Computed values

Calculations on Au₅Cu₆Zn (001) (#71) (5.9 Å slab) with GGA-PBEsol yield a specific surface energy of 1.38 J/m2.
With GGA-PBEsol, we obtain for Ru₃Ir₂Co (10-10) (#164) (4.6 Å slab) a specific surface energy of 3.17 J/m2.
With r²SCAN+D3(BJ), we obtain for Ca₂RhGeSn (010) (#12) (6.6 Å slab) (remark: doubtful: it includes the strain energy of another functional's geometry) a specific surface energy of 1.26 J/m2.
Calculations on V₃W (110) (#225) (8.5 Å slab) with HSE06 (remark: doubtful: it includes the strain energy of another functional's geometry) yield a specific surface energy of 2.89 J/m2.
Calculations on Cs₂BaI₄ (010) (#12) (7.6 Å slab) with GGA-PBEsol yield a specific surface energy of 0.23 J/m2.
Calculations on ordered In₀.₈Ga₀.₂As₀.₈Sb₀.₂ (010) (#8) (6.5 Å slab) with GGA-PBEsol yield a specific surface energy of 0.55 J/m2.
Calculations on NbMoAl₆ (010) (#12) (3.9 Å slab) with r²SCAN yield a specific surface energy of 2.06 J/m2.
Calculations on BaPd₂Al₅ (010) (#71) (14.6 Å slab) with r²SCAN yield a specific surface energy of 1.15 J/m2.